We ran r2SCAN on t-phase HfO2 (P42/nmc) with 3.12% Ba (cation-site basis) and 1.56% compensating O vacancies (O-site basis) (clamped to the polar phase's (111) plane at -3% biaxial strain, in its own lowest orientation, one quasi-random Hf31BaO63 cell) (remark: not checked against measurements; the tetragonal cell is distorted, and is tetragonal only on average) and found that its min(a_pc, b_pc, c_pc) is 5.072 Å, its intermediate pseudocubic lattice constant is 5.105 Å and its maximum pseudocubic lattice parameter is 5.154 Å. When the tetragonal (P42/nmc) phase of HfO2 with cation-site Al on 6.25% of cation sites and anion-site F on 3.12% of anion sites (stress-free, one quasi-random Hf30Al2O62F2 cell) is calculated with HSE06 (remark: not checked against measurements; the tetragonal cell is distorted, and is tetragonal only on average), the min(a_pc, b_pc, c_pc) is 5.056 Å, the intermediate pseudocubic lattice constant is 5.064 Å and the maximum pseudocubic lattice parameter is 5.207 Å. When tetragonal (P42/nmc) ZrO2 with Gd on 6.25% of the cation sites, Ce on 3.12% of the cation sites and compensating vacancies on 1.56% of the O sites (stress-free, one quasi-random Zr29Gd2CeO63 cell) is calculated with HSE06 (remark: not checked against measurements), the min(a_pc, b_pc, c_pc) is 5.111 Å, the intermediate pseudocubic lattice constant is 5.122 Å and the maximum pseudocubic lattice parameter is 5.187 Å. We ran LDA on tetragonal (P42/nmc) ZrO2 with uncompensated vacancies on 3.12% of the O sites (clamped to the polar phase's (001) plane at -2% biaxial strain, in its own lowest orientation, Zr32O62 cell) (remark: not checked against measurements) and found that its min(a_pc, b_pc, c_pc) is 4.917 Å, its intermediate pseudocubic lattice constant is 5.058 Å and its maximum pseudocubic lattice parameter is 5.108 Å. We ran r2SCAN on t-phase ZrO2 (P42/nmc) with 6.25% Lu (cation-site basis) and 1.56% compensating O vacancies (O-site basis) (stress-free, one quasi-random Zr30Lu2O63 cell) (remark: not checked against measurements) and found that its min(a_pc, b_pc, c_pc) is 5.103 Å, its intermediate pseudocubic lattice constant is 5.107 Å and its maximum pseudocubic lattice parameter is 5.202 Å. When monoclinic (P21/c) Hf0.5Zr0.5O2 with Ge on 3.12% of the cation sites and Ti on 3.12% of the cation sites (stress-free, one quasi-random Hf15Zr15GeTiO64 cell) is calculated with r2SCAN (remark: not checked against measurements), the min(a_pc, b_pc, c_pc) is 5.118 Å, the intermediate pseudocubic lattice constant is 5.164 Å and the maximum pseudocubic lattice parameter is 5.325 Å. We ran r2SCAN+rVV10 on ZrO2:Si (6.25 cat%) in the monoclinic P21/c phase (clamped to the polar phase's (111) plane at -1% biaxial strain, in its own lowest orientation, one quasi-random Zr30Si2O64 cell) (remark: not checked against measurements; the monoclinic phase is strongly distorted) and found that its min(a_pc, b_pc, c_pc) is 5.045 Å, its intermediate pseudocubic lattice constant is 5.203 Å and its maximum pseudocubic lattice parameter is 5.396 Å. When t-phase HfO2 (P42/nmc) with 6.25% In (cation-site basis) and 1.56% compensating O vacancies (O-site basis) (stress-free, one quasi-random Hf30In2O63 cell) is calculated with HSE06 (remark: not checked against measurements; the tetragonal cell is distorted, and is tetragonal only on average), the min(a_pc, b_pc, c_pc) is 5.071 Å, the intermediate pseudocubic lattice constant is 5.094 Å and the maximum pseudocubic lattice parameter is 5.195 Å. When antipolar orthorhombic Pbca Hf0.5Zr0.5O2 with a chromium cation fraction of 6.25% and a compensating oxygen-vacancy concentration of 1.56% of O sites (stress-free, one quasi-random Hf15Zr15Cr2O63 cell) is calculated with PBEsol (remark: not checked against measurements), the min(a_pc, b_pc, c_pc) is 5.005 Å, the intermediate pseudocubic lattice constant is 5.045 Å and the maximum pseudocubic lattice parameter is 5.205 Å. We ran PBEsol on antipolar orthorhombic Pbca Hf0.5Zr0.5O2 with an erbium cation fraction of 12.5% and a compensating oxygen-vacancy concentration of 3.12% of O sites (stress-free, one quasi-random Hf14Zr14Er4O62 cell) (remark: not checked against measurements) and found that its min(a_pc, b_pc, c_pc) is 5.052 Å, its intermediate pseudocubic lattice constant is 5.115 Å and its maximum pseudocubic lattice parameter is 5.247 Å. When ZrO2:Ti (6.25 cat%) in the monoclinic P21/c phase (clamped to the polar phase's (001) plane at 0% biaxial strain, in its own lowest orientation, one quasi-random Zr30Ti2O64 cell) is calculated with r2SCAN+rVV10 (remark: not checked against measurements), the min(a_pc, b_pc, c_pc) is 5.040 Å, the intermediate pseudocubic lattice constant is 5.252 Å and the maximum pseudocubic lattice parameter is 5.264 Å. We ran r2SCAN+rVV10 on the antipolar Pbca phase of Hf0.5Zr0.5O2 with 18.8% Ti substitution on the cation sublattice (stress-free, one quasi-random Hf13Zr13Ti6O64 cell) (remark: not checked against measurements) and found that its min(a_pc, b_pc, c_pc) is 4.951 Å, its intermediate pseudocubic lattice constant is 5.019 Å and its maximum pseudocubic lattice parameter is 5.188 Å. When t-phase HfO2 (P42/nmc) with 6.25% Sc (cation-site basis) and 1.56% compensating O vacancies (O-site basis) (clamped to the polar phase's (001) plane at -2% biaxial strain, in its own lowest orientation, one quasi-random Hf30Sc2O63 cell) is calculated with r2SCAN+rVV10 (remark: not checked against measurements), the min(a_pc, b_pc, c_pc) is 4.918 Å, the intermediate pseudocubic lattice constant is 5.085 Å and the maximum pseudocubic lattice parameter is 5.120 Å. When antipolar Pbca Hf0.5Zr0.5O2 co-doped with 3.12% La and 3.12% Y on the cation sublattice and charge-compensated by 1.56% vacancies on the O sublattice (stress-free, one quasi-random Hf15Zr15LaYO63 cell) is calculated with r2SCAN+rVV10 (remark: not checked against measurements), the min(a_pc, b_pc, c_pc) is 5.029 Å, the intermediate pseudocubic lattice constant is 5.099 Å and the maximum pseudocubic lattice parameter is 5.261 Å. When monoclinic P21/c HfO2 co-doped with La (12.5%) and Nb (12.5%) on the cation sublattice (stress-free, one quasi-random Hf24La4Nb4O64 cell) is calculated with r2SCAN+rVV10 (remark: not checked against measurements), the min(a_pc, b_pc, c_pc) is 5.168 Å, the intermediate pseudocubic lattice constant is 5.214 Å and the maximum pseudocubic lattice parameter is 5.379 Å. We ran r2SCAN+rVV10 on Hf0.5Zr0.5O2:Si (6.25 cat%) in the monoclinic P21/c phase (clamped to the polar phase's (001) plane at -1% biaxial strain, in its own lowest orientation, one quasi-random Hf15Zr15Si2O64 cell) (remark: not checked against measurements; the monoclinic phase is strongly distorted) and found that its min(a_pc, b_pc, c_pc) is 4.973 Å, its intermediate pseudocubic lattice constant is 5.241 Å and its maximum pseudocubic lattice parameter is 5.377 Å.